Compound	Symmetry	Case	measured	Theory	Remark	Result
hexagonal InTi (112̄0) surface	P6̄m2, #187	t_film = 7.7 Å	-	DFT-PBE	-	surface energy 0.99 J/m2
Bi₂Sb₂Se₃Te₃	-	two-dimensional crystal	-	DFT-PBE	doubtful	electron affinity 4.71 eV
Ga₅W₂	-	thin (100)-oriented layer, roughly 14 Å in thickness, outermost Ga sites occupied by Ge	-	DFT-PBEsol	-	density of states within about 0.2 eV of the Fermi level 0.526 states/eV per atom
hexagonal FeBC (101̄0) surface	P6₃mc, #186	t_film = 4.7 Å	-	DFT-PBEsol	doubtful: the cells may differ in a second way, such as a distortion that only some of them made, so their differences needn't come from the stated change	density of states within about 0.2 eV of the Fermi level 0.509 states/eV per atom; spin polarisation near the Fermi level -33.41 %; largest spin moment on one atom 2.449 μB
In2AlPAs2	Cm	(010) surface, 4.2 Å film	-	PBE0@PBE	-	computed band gap 3.16 eV
SnGe5Si2	P3m1	Sb substituting for Sn, 1 in 4	-	rSCAN	-	substitution energy 0.52 eV
InBiS₃	-	Ge substituting for In in a sheet, substituted fraction x = 1/7	-	DFT-PBEsol	-	substitution energy 1.20 eV
orthorhombic W₂Ta (001) surface	Fmmm, #69	t_film = 20.4 Å	-	DFT-PBEsol	-	density of states within about 0.2 eV of the Fermi level 0.561 states/eV per atom
cubic platinum diarsenide (PtAs₂)	Pa3̄, #205	-	band gap 0.8 eV (thermal gap)	hybrid DFT (HSE06)	-	computed band gap 0.60 eV
SnCSi14	P-42m	neutral Si vacancy (site 5 of 5), 32-atom cell	-	DFT-PBE	-	computed gap between filled and empty levels 0.036 eV
cesium iodide (CsI)	-	thin (110)-oriented layer, roughly 11 Å in thickness, outermost Cs sites occupied by Tl	-	HSEsol	-	computed band gap 3.57 eV
rhombohedral Al₅Ti₂	R3̄m, #166	-	-	DFT-PBEsol	-	lattice constant a 2.878 Å; lattice constant c 48.07 Å